Simulation summary

According to PET-OMat-S+D3(BJ) (machine-learned potential), GaIn4N5 (space group Imm2, No. 44) has a formation energy per atom of -0.13 eV per atom.
At the CAM-B3LYP level, Al2AsSb (space group R3m, No. 160) (-0.5% [11-20] uniaxial strain) shows a calculated energy gap of 3.79 eV.
At the DFT (PBEsol) level, Hg2MgSeTe2 (space group Cm, No. 8) (remark: doubtful: the gap is so narrow that the bands may be crossed or inverted) shows a calculated smallest direct gap of 0.035 eV.
At the DFT (PBEsol) level, ScRhS (space group F-43m, No. 216) shows a lowest optical-branch frequency at the BZ center (negative for an imaginary mode) of 191.8 cm⁻¹.
At the HSE06 hybrid DFT level, InGa4PAs4 (space group R3m, No. 160) (P = 3 GPa) shows a lattice constant a of 3.991 Å, a c of 49.13 Å, a mass density of 5.325 g/cc, a mean distance to the closest neighbouring atom of 2.419 Å, a min. In–1NN distance of 2.531 Å and a largest In–ligand distance in the first coordination shell of 2.597 Å.
At the optB88-vdW level, SrPtSb2 (space group Cmmm, No. 65) shows a formation energy per atom of -0.76 eV per atom.
According to DFT (PBEsol), Hf2TaAu (space group P4/mmm, No. 123) has a lowest optical-branch frequency at the BZ center (negative for an imaginary mode) of 93.44 cm⁻¹, an ab-plane electron-phonon resistivity at room temperature of 25.03 uOhm cm, a phonon-limited electrical resistivity ρc at room temperature of 34.76 uOhm cm, an electron-phonon coupling parameter of 0.684 and an electron mean free path at room temperature of 3.346 nm.
At the r2SCAN meta-GGA level, HfZrSnS6 (space group R3) (remark: doubtful: it includes the strain energy of another functional's geometry) shows a formation energy per atom of -1.32 eV per atom.
According to HSE06+D3(BJ), Pt3SSe2Te3 (space group P3m1, No. 156) has a calculated energy gap of 0.00 eV.
At the r2SCAN meta-GGA level, Y2SnSe (space group R-3m) shows a B0 of 61 GPa.
At the PET-MAD-S 1.6 (machine-learned potential) level, Ge3S2Te (space group P-3m1, No. 164) shows a lowest optical-branch frequency at the BZ center (negative for an imaginary mode) of -139.8 cm⁻¹.
According to PBE0, Rb2Ba2BiSb (space group P-4m2, No. 115) has a B0 of 18 GPa.
At the HSE06 hybrid DFT level, BeNaAgSiSe4 (space group I-4, No. 82) (-1.6% [110] uniaxial strain) shows a calculated energy gap of 2.63 eV.
According to DFT-LDA, MgGeZn2SO3 (space group Pmm2, No. 25) (remark: doubtful) has an electron effective mass m* of 0.62 m0.
At the HSE03 level, CaCu4In (space group F-43m, No. 216) (-1.5% [001] uniaxial strain) shows an electronic density of states near the Fermi level (within about 0.2 eV) of 0.409 states/eV per atom, a ΔE vs. the undeformed cell of 0.906 meV atom⁻¹ and a uniaxial stress (+ tensile, − compressive) of -1.212 GPa.
According to PET-OMAD-S (machine-learned potential), CdInAsS (space group R3m, No. 160) has a lowest optical-branch frequency at the BZ center (negative for an imaginary mode) of 39.73 cm⁻¹.
According to HSE06 hybrid DFT, Zn2ScNO2 (space group Cmc2_1, No. 36) (using the Zn2GaNO2 cell parameters) has a calculated smallest direct gap of 3.955 eV.
At the Stillinger-Weber (force field) level, zincblende CdS shows a VRH shear modulus G of 41.66 GPa, a Hill-averaged Young's modulus of 101.8 GPa, a C11 of 108.0 GPa, a C12 of 37.56 GPa, a C44 of 46.58 GPa and a ν (Hill average) of 0.222. When CdS (P63mc) is measured, the Young's modulus is 42 GPa. When CdS (hexagonal, P63mc) is measured, the shear modulus is 15 GPa (polycrystal, 293 K) and the Poisson's ratio is 0.38 (293 K, polycrystal average from single-crystal data).
At the DFT-LDA level, LiMgSc2Pt2 (space group P-1, No. 2) shows an electronic density of states near the Fermi level (within about 0.4 eV) of 0.619 states/eV per atom.
At the r2SCAN meta-GGA level, BaSr3Mg2As4 (space group Cm, No. 8) (-0.75% [001] uniaxial strain) shows a volume per atom of 29.8 Å³/atom.
According to HSE06+D3(BJ), AgAuS (space group P2_1/m, No. 11) ((100) in-plane biaxial strain of +1%) has a volume per atom of 21.4 Å³/atom.
According to DFT (PBEsol), LiAlSnS4 (space group I-4, No. 82) (remark: without LO-TO splitting) has a highest Γ-point phonon frequency of 444 cm⁻¹.
At the r2SCAN+rVV10 level, alpha-ThSi2-type LaSi2 shows a volume per atom of 21.7 Å³/atom.
According to DFT (PBEsol), Cu2MgSiS4 (space group Pc, No. 7) (remark: without LO-TO splitting) has a highest Γ-point phonon frequency of 511 cm⁻¹.
At the HSE06 hybrid DFT level, Ga2AlNAs2 (space group Cm, No. 8) (remark: doubtful) shows a calculated smallest direct gap of 0.388 eV.
At the rev-vdW-DF2 level, YTiInGa (space group F-43m, No. 216) (remark: not the ground state) shows an electronic density of states near the Fermi level (within about 0.2 eV) of 1.138 states/eV per atom, an average electron speed at the Fermi level of 2.389 10⁵ m/s, a degree of spin polarisation around EF of 49.79 % and a highest spin moment of any atom of 0.755 μ_B.
According to r2SCAN meta-GGA, MnIr2Ga (space group P4/mmm, No. 123) has an electronic density of states near the Fermi level (within about 0.2 eV) of 0.490 states/eV per atom, a degree of spin polarisation around EF of 81.18 % and a highest spin moment of any atom of 3.716 μ_B.
According to r2SCAN meta-GGA, BeZn4Se5 (space group I-4m2, No. 119) has a calculated smallest direct gap of 2.237 eV.
According to DFT (PBEsol), RbKLi2Se2 (space group P4mm) (+1.5% biaxial strain in the (110) plane) has a lowest optical-branch frequency at the BZ center (negative for an imaginary mode) of 73.31 cm⁻¹, a mean high-frequency relative permittivity of 4.151 and an orientationally averaged refractive index in the long-wavelength limit of 2.037.
According to HSE06 hybrid DFT, Mg3Y2Sc (space group P4/mmm, No. 123) has a C33 of 63.79 GPa, a C44 of 50.13 GPa and a ν (Hill average) of 0.238.
At the DSH level, BaAg2SiSeS3 (space group Cm) shows a calculated energy gap of 2.45 eV.
According to DFT (PBEsol), Sc3CoAl3Ge2 (space group P-62m, No. 189) has a formation energy per atom of -0.79 eV per atom.